First-principles data

r2SCAN+D3(BJ) gives Hf3TiTe8 (R-3m) an electronic density of states near the Fermi level (within about 0.4 eV) of 0.276 states/eV per atom.
DFT-PBEsol gives tin replacing aluminum (SnAl) in fluorite-type AuAl₂ (1 in 16) an electronic density of states near the Fermi level (within about 0.4 eV) of 0.275 states/eV per atom.